1. β-Si3N4, Mg atom occupying a Si lattice site: HSE06 (remark: shallow levels aren't counted) highest stable q 0 e, lowest stable q -2 e
2. cubic Y2O3 (space group Ia-3), N on O's site next to a vacancy of O: HSE06 (remark: N_O–v_O(+6) has rearranged away from the named sites; N_O–v_O(+6) may not be converged; shallow levels aren't counted) highest stable q 6 e
3. monoclinic ZrO2 (space group P21/c), Mg on Zr's site next to a vacancy of O: HSE06 (remark: the host may rearrange around Mg_Zr–v_O(+2); shallow levels aren't counted) highest stable q 2 e
4. h-BN, complex formed by H in an interstitial position and H in an interstitial position: HSE06 (remark: H_i–H_i(+2) is lower with its parts further apart; shallow levels aren't counted) highest stable q 2 e
5. wurtzite GaN (space group P63mc), S on N's site next to interstitial H: HSE06 (remark: shallow levels aren't counted) highest stable q 2 e, lowest stable q 0 e
6. low quartz (SiO2), complex formed by a N atom occupying an O lattice site and F in an interstitial position: HSE06 (remark: N_O–F_i can rearrange into a lower defect; shallow levels aren't counted) highest stable q 1 e, lowest stable q -2 e
7. zinc-blende GaP, complex formed by a Zn atom occupying a Ga lattice site and a Zn atom occupying a Ga lattice site: HSE06 (remark: shallow levels aren't counted) highest stable q 0 e, lowest stable q -2 e
8. tungstenite (WS2) (space group P6_3/mmc), N atom occupying a S lattice site: HSE06 (remark: shallow levels aren't counted) highest stable q 0 e, lowest stable q -1 e